Calculated properties

| Formula | Case | Method | Remark | log10 of the upper-bound first-order rate constant (s⁻¹) in the high-pressure limit at 200 °C | log10 of the upper-bound first-order rate constant (s⁻¹) in the high-pressure limit at 300 °C | log10 of the upper-bound first-order rate constant (s⁻¹) in the high-pressure limit at 400 °C |
|---|---|---|---|---|---|---|
| gas-phase reaction SiCl3(NMe2) → SiCl3 + NMe2 | - | a collision-limit estimate on ωB97M(2)//PBE0-D3(BJ) | not checked against measurements | -26.3 | -18.3 | -12.7 |
| the gas-phase reaction GaBr3(NH3) → GaBr3 + NH3 | - | a collision-limit estimate on ωB97M-V//PBE0-D3(BJ) | not checked against measurements | 4.0 | 6.3 | 7.9 |
| gas-phase reaction TeH(SiMe3) → TeH + SiMe3 | - | a collision-limit estimate on r²SCAN-D4//PBE0-D3(BJ) | not checked against measurements; spin-orbit coupling is treated only roughly | -12.6 | -7.4 | -3.8 |
| gas-phase reaction VCl3(hmds) → VCl3 + hmds | hmds: bis(trimethylsilyl)amido | a collision-limit estimate on ωB97M-V//PBE0-D3(BJ) | not checked against measurements | -11.4 | -5.8 | -1.8 |
| the gas-phase reaction Pt(MeCp)Me3 → PtMe3 + MeCp | - | a collision-limit estimate on CCSD(T)//PBE0-D3(BJ) | not checked against measurements | -14.3 | -8.2 | -3.8 |
| the gas-phase reaction SiF3(StBu) → SiF3 + StBu | - | a collision-limit estimate on CCSD(T)//PBE0-D3(BJ) | not checked against measurements | -24.2 | -16.6 | -11.2 |
| gas-phase reaction FeF2 → FeF + F | - | a collision-limit estimate on ωB97M(2)//PBE0-D3(BJ) | not checked against measurements; a ground state's spin is unsure | -43.9 | -33.3 | -25.9 |
| the gas-phase reaction HfCl2(OiPr)2 → HfCl(OiPr)2 + Cl | - | a collision-limit estimate on CCSD(T)//PBE0-D3(BJ) | not checked against measurements | -39.9 | -30.0 | -23.0 |
| gas-phase reaction Pb(OMe)4 → Pb(OMe)3 + OMe | - | a collision-limit estimate on PBE0-D3(BJ) | not checked against measurements | 3.3 | 6.0 | 8.0 |
| gas-phase reaction PtF4 → PtF3 + F | - | a collision-limit estimate on CCSD(T)//PBE0-D3(BJ) | not checked against measurements; spin-orbit coupling is treated only roughly; the program warned about an electronic state | -9.2 | -4.5 | -1.2 |
| gas-phase reaction NbF4(NH2) → NbF4 + NH2 | - | a collision-limit estimate on CCSD(T)//PBE0-D3(BJ) | not checked against measurements | -19.4 | -12.8 | -8.1 |
| the gas-phase reaction SiH3(OMe) → SiH2(OMe) + H | - | a collision-limit estimate on r²SCAN-D4//PBE0-D3(BJ) | not checked against measurements | -23.5 | -16.4 | -11.4 |
| the gas-phase reaction V(CF3)Cl3 → VCl3 + CF3 | - | a collision-limit estimate on ωB97M-V//PBE0-D3(BJ) | not checked against measurements; unsure, as CCSD(T) disagrees | 3.1 | 5.9 | 7.8 |
| gas-phase reaction Co2(CO)8 → 2 Co(CO)4 | - | a collision-limit estimate on CCSD(T)//PBE0-D3(BJ) | not checked against measurements; a large T1 diagnostic; the dimer is a loose pair | 7.5 | 9.9 | 11.5 |
| gas-phase reaction Ti(C5Me5)Cl3 → Ti(C5Me5)Cl2 + Cl | - | a collision-limit estimate on CCSD(T)//PBE0-D3(BJ) | not checked against measurements | -23.9 | -16.7 | -11.7 |
| gas-phase reaction Hf(MeCp)F3 → Hf(MeCp)F2 + F | - | a collision-limit estimate on r²SCAN-D4//PBE0-D3(BJ) | not checked against measurements | -54.2 | -41.8 | -33.1 |